Calculated properties

3C-silicon carbide, Na_Si, 1×10^20 uncharged defects per cm³, each with 3 unpaired electrons
functional: r2SCAN + T-matrix and Boltzmann transport
remark: this method missed its lab check; leaves out scattering by the defect's spin or reorientation; the change in the bonds probably reaches beyond the atoms calculated
mean rate of pure mass-difference scattering of phonons by defects at 2 THz: 0.0022 ns⁻¹
mean rate of pure mass-difference scattering of phonons by defects at 3 THz: 0.012 ns⁻¹
mean rate of pure mass-difference scattering of phonons by defects at 4 THz: 0.040 ns⁻¹
mean rate of pure mass-difference scattering of phonons by defects at 6 THz: 0.25 ns⁻¹
mean rate of pure mass-difference scattering of phonons by defects at 8 THz: 1.3 ns⁻¹
mean rate of pure mass-difference scattering of phonons by defects at 12 THz: 9.0 ns⁻¹